crystal; symmetry; case; functional; calculated band gap [eV]
AlSe2Y4(010) surface; Cmcm; 13.2 Å thick film; hybrid DFT (HSE06); 0.00